## CaTa2O6 [R3, #146]
DFT-r2SCAN results
net magnetic moment μ: 0.0 μ_B/atom

## Mo2NiPt3 [Pmmm, #47]
DFT-r2SCAN results
bulk modulus: 285 GPa

## CuSi [Immm, #71]
DFT-r2SCAN results
volumetric mass density: 5.52 g/cm³
energy above the convex hull of competing phases: 128 meV atom⁻¹
atomisation energy per atom: 4.20 eV per atom
density of states at the Fermi energy: 0.24 per eV per atom

## Rb2ZnSiO4 [I-4, #82]
r²SCAN+rVV10 results
net magnetic moment μ: 0.0 μ_B/atom

## CaSc4O6 [C2/m, #12]
DFT-r2SCAN results
volume: 12 Å³ per atom

## K3NaSn2Se [Fd-3m, #227]
DFT-HSE06 results
computed minimum direct band gap: 2.17 eV
computed Eg^SOC: 2.06 eV

## Cr5B6 [Cmmm, #65]
DFT-r2SCAN results
G-modulus: 218 GPa
E: 509 GPa

## Mo4RuOsSi2 [P4mm, #99], slab: large
DFT-r2SCAN results
H2O adsorption energy (r2SCAN): -0.71 eV
NH3 adsorption energy (r2SCAN): -1.05 eV
r2SCAN adsorption energy difference (H2O minus NH3): 0.34 eV

## LiSbO3 [R-3, #148]
r²SCAN+rVV10 results
interband spacing to the next-higher band at the electron band edge: 3.02 eV
minimum VB1–VB2 splitting over states near the VBM: 0.00 eV
minimum eigenvalue of the hole effective-mass tensor: 4.10 m0
effective hole mass mh* along the direction of largest mass: 6.39 m0
energy separation between the VBM and the opposite-spin valence band edge: 0.00 eV
splitting between the top two valence bands at the VBM: 0.15 eV

## Ta35MoN18 [Cm]
DFT-r2SCAN results
volumetric mass density: 15.50 g/cm³
energy above the convex hull of competing phases: 14 meV atom⁻¹
atomisation energy per atom: 7.87 eV per atom
density of states at the Fermi energy: 0.31 per eV per atom

## Sr7Pd17 [P-43m]
DFT-r2SCAN results
volume: 20 Å³ per atom

## Sr6Ce2O9 [Cmcm], gap: HSE06, wavelength: 589, thickness: 500
DFT-r2SCAN results
computed Kane energy at the minimum direct band gap: 0.03 eV

## SiAsS [P-1, #2]
rev-vdW-DF2 results
formation enthalpy: -0.3 eV per atom

## ilmenite-type NiMnO3 [R-3, #148], element: Ni, temperature: 1200, vacancies: 2
PET-OMat, by classical dynamics results
remark: an upper limit
log₁₀ of the nickel self-diffusion coefficient (or its upper limit) from molecular dynamics with a universal machine-learning potential at 1200 K with 2% of Ni sites vacant: -7.89 cm²/s

## WSi2N4 [R3m]
DFT-r2SCAN results
volumetric mass density: 6.64 g/cm³
energy above the convex hull of competing phases: -72 meV atom⁻¹
atomisation energy per atom: 6.31 eV per atom

## LaB2C2 [P4/mbm]
DFT-r2SCAN results
bulk modulus: 169 GPa

## K2BiNbO6 [Fm-3m, #225]
DFT-r2SCAN results
volume: 14 Å³ per atom

## ScAl3Te6 [P-31c], (21-31) surface
r²SCAN+rVV10 results
surface formation energy: 0.4 J m⁻²

## Al3BC3 [R3c, #161]
DFT-r2SCAN results
net magnetic moment μ: 0.0 μ_B/atom

## BaCaPd4Si4 [P4/nmm, #129]
DFT-r2SCAN results
net magnetic moment μ: 0.0 μ_B/atom

## (001)-oriented Li2Ga2TiGeO8 surface [P2221, #17]
DFT-r2SCAN results
surface formation energy: 1.3 J m⁻²

## La24V7O45(BO3) [Pm, #6]
DFT-HSE06 results
formation enthalpy: -3.3 eV per atom

## Ba2AsF [P21/c, #14]
HSE06+D3 results
net magnetic moment μ: 0.0 μ_B/atom

## BaPb2As2 [R-3m]
DFT-HSE06 results
computed minimum direct band gap: 0.10 eV

## Mg4W3O14 [C2/c]
r²SCAN+U results
net magnetic moment μ: 0.0 μ_B/atom

## CdZnTe2 [P-4m2], (112) surface
DFT-r2SCAN results
surface formation energy: 0.3 J m⁻²

## Ge11As9 [Pnnm]
DFT-r2SCAN results
G-modulus: 8 GPa
E: 18 GPa

## Na8Ag3Cd [P422]
DFT-PBEsol results
volume: 27 Å³ per atom

## Mo3O8 [P21/m, #11]
r²SCAN+U results
volume: 14 Å³ per atom

## Ca3AlAs3 [Pnma, #62]
DFT-r2SCAN results
electronic contribution to the dielectric constant from r2SCAN: 8.48

## HfPt5Ge [P4/mmm, #123]
DFT-r2SCAN results
bulk modulus: 225 GPa

## (10-14)-oriented Sc5N4 surface [R-3m, #166]
DFT-r2SCAN results
surface formation energy: 1.8 J m⁻²